DFT results

transition-state theory on rev-vdW-DF2//r2SCAN+rVV10 run on methylated amorphous SiO2 (a model of SiOCH), with 2.8 Si-CH3 and 1.4 OH per nm², tris(dimethylamino)(methyl)silane adsorbed, 1.45 nm² cell, gas at 10 Pa (remark: not checked against measurements; one patch of a glass that a learned potential made; the slab may have a lower form) finished: log10 θ_mol,eq (fractional, non-reactive) at 250 °C = -7.2